DFT results

When IrCuAl4 (#97) is calculated with GGA-PBEsol, the room-temperature resistivity is 17.6 uOhm cm. We ran GGA-PBEsol on epsilon-Fe2N-type V2C and found that its room-temperature resistivity is 33.1 uOhm cm.